Computed values

A Co_Mg center in B1 MgO (charge +2, spin 1/2, about D3d symmetry, nucleus: Mg with 6 O at 2.07 to 2.13 Å, 2.99 Å from the atom with the most spin, mean of 12 alike) was studied in PBEsol on HSE06 geometries (remark: a mean over unlike nuclei or directions; another electronic state than HSE06's; the sign means little, as η is near 1), where its magnesium-25 quadrupole coupling constant eQV_zz/h equals 1.76 MHz.